Computed values

r2SCAN+rVV10 gives the reaction S-S + CH3OH → S-OCH3 + H-S of one molecule with one S-S bond in a-GeS2 (at one 2.05 Å bond picked as typical, with the attacked S bonded to 1 S and 1 Ge, and the leaving S to 1 S and 1 Ge at an angle of 101° to the bond, with the molecule beside it, before it reacts) (remark: a learned potential made the glass) a net Bader charge of the sulfur atom under attack of -0.35 e, a Bader charge on the leaving S atom of -0.32 e, an AIM charge on the oxygen atom from the reactant molecule of -1.19 e and a transferred-H Bader charge of 0.61 e.